Computed values

Crystal  Space group  Method  Result
CoPd2  Immm  EAM (force field)  Voigt–Reuss–Hill shear modulus 61.44 GPa; Young's modulus (Voigt–Reuss–Hill average) 167.4 GPa; Poisson's ratio (Voigt–Reuss–Hill average) 0.362; polycrystalline longitudinal sound velocity 5.088 km s⁻¹; transverse sound velocity vt of the polycrystalline aggregate 2.365 km s⁻¹; θD from elastic constants 331.4 K
ZrGeO4  I4_1/amd, no. 141  HSE06  Voigt–Reuss–Hill shear modulus 91.88 GPa; Young's modulus (Voigt–Reuss–Hill average) 241.2 GPa; C11 375.4 GPa; C12 81.56 GPa; C13 148.1 GPa; C33 450.6 GPa
Cd6Te5Se  Cm, no. 8  PET-OMat-S (machine-learned potential)  Voigt–Reuss–Hill shear modulus 13.16 GPa; Young's modulus (Voigt–Reuss–Hill average) 35.17 GPa; maximum zone-centre phonon frequency ω_max of the modelled cell 162.1 cm^-1; Poisson's ratio (Voigt–Reuss–Hill average) 0.336; polycrystalline longitudinal sound velocity 3.123 km s⁻¹; transverse sound velocity vt of the polycrystalline aggregate 1.552 km s⁻¹
Cs3RbK2Sb2  P3m1  PET-MAD-S 1.6+D3(BJ) (machine-learned potential)  Voigt–Reuss–Hill shear modulus 7.08 GPa; Young's modulus (Voigt–Reuss–Hill average) 17.33 GPa; C11 21.08 GPa; C12 7.22 GPa; C13 3.90 GPa; C33 22.13 GPa
Li2Si3GeAs6  P1  PBEsol  Voigt–Reuss–Hill shear modulus 24.11 GPa; Young's modulus (Voigt–Reuss–Hill average) 62.64 GPa; maximum zone-centre phonon frequency ω_max of the modelled cell 427.4 cm^-1; energy relative to the composition-weighted average of LiGe2As3 and LiSi2As3 in their Imm2 forms -0.127 meV atom⁻¹; Poisson's ratio (Voigt–Reuss–Hill average) 0.299; polycrystalline longitudinal sound velocity 4.609 km s⁻¹
In4GaAs2Sb3  I-4m2, no. 119  PBEsol  Voigt–Reuss–Hill shear modulus 22.46 GPa; Young's modulus (Voigt–Reuss–Hill average) 58.36 GPa; C11 81.05 GPa; C12 27.05 GPa; C13 38.18 GPa; C33 66.71 GPa
Bi3SbS2Te4  Pm, no. 6  rVV10  Voigt–Reuss–Hill shear modulus 17.80 GPa; Young's modulus (Voigt–Reuss–Hill average) 44.80 GPa; Poisson's ratio (Voigt–Reuss–Hill average) 0.258
Ag2Cu4AsPS8  Pm, no. 6  PET-OMat-S (machine-learned potential)  Voigt–Reuss–Hill shear modulus 20.84 GPa; Young's modulus (Voigt–Reuss–Hill average) 56.63 GPa; maximum zone-centre phonon frequency ω_max of the modelled cell 452.1 cm^-1; energy relative to the composition-weighted average of AgCu2PS4 and AgCu2AsS4 in their Pmn21 forms 2.286 meV atom⁻¹; Poisson's ratio (Voigt–Reuss–Hill average) 0.359; polycrystalline longitudinal sound velocity 4.606 km s⁻¹
V2NiPt3Si6  Fmm2, no. 42  PET-OMat-S (machine-learned potential)  Voigt–Reuss–Hill shear modulus 37.77 GPa; Young's modulus (Voigt–Reuss–Hill average) 104.9 GPa; maximum zone-centre phonon frequency ω_max of the modelled cell 373.4 cm^-1; energy relative to the composition-weighted average of VNi2Si3 and VPt2Si3 in their P-4m2 forms 5.095 meV atom⁻¹; Poisson's ratio (Voigt–Reuss–Hill average) 0.388; polycrystalline longitudinal sound velocity 5.056 km s⁻¹
Fe3PdNi6  P2_1/m, no. 11  EAM (force field)  Voigt–Reuss–Hill shear modulus 49.51 GPa; Young's modulus (Voigt–Reuss–Hill average) 132.7 GPa; Poisson's ratio (Voigt–Reuss–Hill average) 0.340; polycrystalline longitudinal sound velocity 4.789 km s⁻¹; transverse sound velocity vt of the polycrystalline aggregate 2.357 km s⁻¹; θD from elastic constants 347.4 K
Zr4ZnInC2  P-6m2, no. 187  PET-OMat-S (machine-learned potential)  Voigt–Reuss–Hill shear modulus 61.54 GPa; Young's modulus (Voigt–Reuss–Hill average) 154.3 GPa; C11 224.6 GPa; C12 70.32 GPa; C13 51.04 GPa; C33 163.0 GPa
Bi4SSe5  Cm  PET-MAD-S 1.6+D3(BJ) (machine-learned potential)  Voigt–Reuss–Hill shear modulus 18.99 GPa; Young's modulus (Voigt–Reuss–Hill average) 48.12 GPa; maximum zone-centre phonon frequency ω_max of the modelled cell 232.6 cm^-1; Poisson's ratio (Voigt–Reuss–Hill average) 0.267
Cd4SSe2Te  Amm2, no. 38  Stillinger-Weber (force field)  Voigt–Reuss–Hill shear modulus 29.08 GPa; Young's modulus (Voigt–Reuss–Hill average) 73.50 GPa; Poisson's ratio (Voigt–Reuss–Hill average) 0.264; polycrystalline longitudinal sound velocity 4.021 km s⁻¹; transverse sound velocity vt of the polycrystalline aggregate 2.278 km s⁻¹; θD from elastic constants 247.1 K
Mg6CrWN8  Cm, no. 8  PET-OMat-S+D3(BJ) (machine-learned potential)  Voigt–Reuss–Hill shear modulus 58.37 GPa; Young's modulus (Voigt–Reuss–Hill average) 150.8 GPa; maximum zone-centre phonon frequency ω_max of the modelled cell 920.5 cm^-1; energy relative to the composition-weighted average of Mg3CrN4 and Mg3WN4 in their C2/m forms 11.24 meV atom⁻¹; Poisson's ratio (Voigt–Reuss–Hill average) 0.291; polycrystalline longitudinal sound velocity 6.784 km s⁻¹
SnGe3S6SeTe  R3m, no. 160  PET-OMat-S (machine-learned potential)  Voigt–Reuss–Hill shear modulus 26.35 GPa; Young's modulus (Voigt–Reuss–Hill average) 66.09 GPa; C11 82.35 GPa; C12 26.59 GPa; C13 22.24 GPa; C33 96.85 GPa
BaNb2O6  C2/m, no. 12  PBEsol  Voigt–Reuss–Hill shear modulus 40.49 GPa; Young's modulus (Voigt–Reuss–Hill average) 105.3 GPa; Poisson's ratio (Voigt–Reuss–Hill average) 0.301; polycrystalline longitudinal sound velocity 5.329 km s⁻¹; transverse sound velocity vt of the polycrystalline aggregate 2.845 km s⁻¹